DFT results

[PET-OMAD-S (machine-learned potential)] TaIrRh (P63/mmc): heat of formation = -0.58 eV atom⁻¹
[HSE06] Al2S3 (C2/m): heat of formation = -1.17 eV atom⁻¹ [measured: Al2S3 (P61): formation enthalpy -172.9 kcal/mol (298 K, combustion microbomb calorimetry)]
[r²SCAN+SOC] Ir3Ga2Al (P4/mmm) (remark: doubtful: it includes the strain energy of another functional's geometry): heat of formation = -0.60 eV atom⁻¹
[r2SCAN] In4GaTe5 (Immm): heat of formation = -0.35 eV atom⁻¹
[HSE06] Ba2ThCu2S5 (C2/m): heat of formation = -1.78 eV atom⁻¹
[PBEsol] CsHgTlCl6 (P312): heat of formation = -1.04 eV atom⁻¹
[PBEsol+D3(BJ)] Mg5CdSSe5 (P31m): heat of formation = -1.13 eV atom⁻¹
[MACE-MPA-0 (machine-learned potential)] Sc3InGa4O12 (C2/m): heat of formation = -2.60 eV atom⁻¹